Simulation summary

Calculations on neutral In on the Rh site in tetragonal MgRh2In (P4/mmm) (32 atoms/cell) with HISS yield a density of states within about 0.4 eV of the Fermi level of 0.176 states/eV per atom.

Calculations on tetragonal Mg4AgIn5 (P4/mmm) with MS0 yield a density of states within about 0.4 eV of the Fermi level of 0.365 states/eV per atom.

With LDA, we obtain for an In atom occupying an Al lattice site (13-fold site) in hexagonal Zr5Al4 (P63/mcm) (1 in every 16 substituted) a density of states within about 0.4 eV of the Fermi level of 0.913 states/eV per atom.

With HSEsol, we obtain for Pt2Pd8Bi (C2/m) a density of states within about 0.4 eV of the Fermi level of 0.824 states/eV per atom.

Calculations on a neutral Rh vacancy in Mg3RhAg (Cmcm) (30-atom cell) with optB88-vdW yield a density of states within about 0.4 eV of the Fermi level of 0.381 states/eV per atom.

With PBEsol, we obtain for a Hg atom occupying a Ga lattice site (site 1 of 3) in orthorhombic Sr2Au3CuGa4 (C222) (1 in every 12 substituted) a density of states within about 0.4 eV of the Fermi level of 0.436 states/eV per atom.

With r²SCAN, we obtain for a neutral vacant Si site (site 4 of 4) in orthorhombic TiNi3Si4 (Pmc21) (32 atoms/cell) a density of states within about 0.4 eV of the Fermi level of 0.411 states/eV per atom.

With HSE06, we obtain for a neutral vacant Sn site in tetragonal La2SnGe2 (P4/mbm) (30 atoms/cell) a density of states within about 0.4 eV of the Fermi level of 0.348 states/eV per atom.